{"compound": "rhombohedral Bi3Se4(0001) grown on cubic CaF2(111), coincidence cell 2", "method": "r2SCAN+rVV10", "shortest distance across the interface [Å]": 3.03, "interfacial dipole [eV]": 0.145}